{"formula": "Ag2In2Te3S", "sg": "C2, no. 5", "case": "holes", "xc": "r2SCAN with spin–orbit coupling", "remark": "The undoped crystal's own electrons and holes change the coefficient by 10 μV/K or more up to 10¹⁸ per cm³ at 600 K and up to 10¹⁹ at 900 K, and the second set's often at heavier doping and lower temperature too. Those values, of which some even have their sign reversed, hang on the gap, and on giving electrons and holes the same relaxation time. r2SCAN usually makes a gap too narrow. HSE06 gives these bands a gap of 0.94 eV", "Seebeck coefficient at 600 K (doping 1e+18 per cm³) [μV/K]": 536, "Seebeck coefficient at 600 K (doping 1e+19 per cm³) [μV/K]": 372, "Seebeck coefficient at 600 K (doping 1e+20 per cm³) [μV/K]": 200, "Seebeck coefficient at 600 K (doping 1e+21 per cm³) [μV/K]": 81}